Computed values

When the (100) surface of B2 CuGd (top layer half a layer of Cu, then Gd) is calculated with DFT (r2SCAN), the surface energy σ is 1.43 J m⁻².
We ran DFT (r2SCAN) on the (100) surface of Os4NdB4 (space group P42/n, #86) (top layer B, then B and Os) and found that its surface energy σ is 2.50 J m⁻².
We ran DFT (r2SCAN) on the (10-10) surface of SnCuNd3S7 (space group P63, #173) (top layer S, then S and Nd) and found that its surface energy σ is 0.62 J m⁻².
We ran DFT (r2SCAN) on the (010) surface of Y2B5 (space group P21/c, #14) (top layer 2 Y, then B) and found that its surface energy σ is 2.27 J m⁻².
When the (100) surface of ZnAgYCa (space group P4mm, #99) (top layer half a layer of AgZn, then CaY) is calculated with DFT (r2SCAN), the surface energy σ is 1.10 J m⁻².
When the (111) surface of Pd3CaBa2O6 (space group Fmmm, #69) (top layer O, then CaPdO) is calculated with DFT (r2SCAN), the surface energy σ is 0.96 J m⁻².
We ran DFT (r2SCAN) on the (010) surface of In2MgF4 (space group C2/c, #15) (top layer 2 F, then 2 In) and found that its surface energy σ is 0.27 J m⁻².
We ran DFT (r2SCAN) on the (110) surface of Ta2CN (space group P4/mmm, #123) (top layer Ta2CN, then Ta2CN) and found that its surface energy σ is 1.38 J m⁻².
We ran r2SCAN+U on the (110) surface of schafarzikite-type NiSb2O4 (top layer O, then Sb and O) and found that its surface energy σ is 0.35 J m⁻².
We ran r2SCAN+rVV10 on the (221) surface of Sn2In2S3 (space group C2/c, #15) (top layer S, then S and In4Sn4S2) and found that its surface energy σ is 0.41 J m⁻².
When the (012) surface of K2OHBr (space group P21/m, #11) (top layer H (out of KHBr), then O, K, KBr (out of KHBr) and KHBr) is calculated with DFT (r2SCAN), the surface energy σ is 0.27 J m⁻².
When the (001) surface of Al2PtCe (space group Cmcm, #63) (top layer Al, then CePt) is calculated with DFT (r2SCAN), the surface energy σ is 1.48 J m⁻².
We ran DFT (r2SCAN) on the (112) surface of tetragonal AlNaH4 (top layer H, then H) and found that its surface energy σ is 0.24 J m⁻².
We ran DFT (r2SCAN) on the (10-10) surface of Y3NiAl3Ge2 (space group P-62m) (ending in Y over Ge) and found that its surface energy σ is 1.15 J m⁻².
We ran DFT (r2SCAN) on the (0001) surface of rhombohedral BiBaO3 (top layer half a layer of Bi, then BaO3) and found that its surface energy σ is 0.65 J m⁻².
We ran r2SCAN+U on the (210) surface of NiO (space group Fm-3m, #225) (top layer NiO, then NiO) and found that its surface energy σ is 1.73 J m⁻².
We ran DFT (r2SCAN) on the (10-11) surface of Al3RhCa2 (space group P63/mmc, #194) (top layer half a layer of Rh, then 2 Al) and found that its surface energy σ is 1.23 J m⁻².
We ran DFT (r2SCAN) on the (012) surface of BaC2O4 (space group P-1, #2) (top layer 2 O, then O) and found that its surface energy σ is 0.26 J m⁻².
We ran r2SCAN+rVV10 on the (001) surface of Y2Se3 (space group Fddd, #70) (top layer YSe2, then Y2Se2) and found that its surface energy σ is 0.66 J m⁻².
We ran r2SCAN+rVV10 on the (11-2) surface of La6SbP2Se3 (space group C2/m) (ending in La6SbP2Se3 over La6SbP2Se3) and found that its surface energy σ is 0.73 J m⁻².
We ran DFT (r2SCAN) on the (112) surface of eta-Mn3N2 (space group I4/mmm, #139) (top layer MnN, then Mn) and found that its surface energy σ is 1.54 J m⁻².
We ran DFT (r2SCAN) on the (213) surface of YPS4 (space group I41/acd, #142) (top layer S (out of PS), then 2 S (out of Y2S2), S, 2 S, 2 Y (out of Y2S2), P (out of PS) and P3S3) and found that its surface energy σ is 0.27 J m⁻².
We ran DFT (r2SCAN) on the (10-14) surface of ZrNbC2 (space group R-3m) (ending in ZrNbC2 over ZrNbC2) and found that its surface energy σ is 1.58 J m⁻².
When the (001) surface of Y2SiSe (space group I41/amd) (ending in Y2SiSe over Y2SiSe) is calculated with DFT (r2SCAN), the surface energy σ is 0.75 J m⁻².